{"formula": "polar orthorhombic (Pca21) Hf0.5Zr0.5O2 with Sr on 3.12% of the cation sites and compensating vacancies on 1.56% of the O sites", "case": "clamped to the polar phase's (001) plane at -1% biaxial strain, in its own lowest orientation, one quasi-random Zr16Hf15SrO63 cell", "xc": "HSE06 on r²SCAN+rVV10 geometries", "remark": "not checked against measurements", "energy referenced to the polar Pca21 film [meV per formula unit]": 0.0}